Calculated properties

DFT-HSE06 gives a free-standing 2D crystal of 1T-CrTe₂ (2 layers) a magnetic moment of 0.84 Bohr magnetons per atom.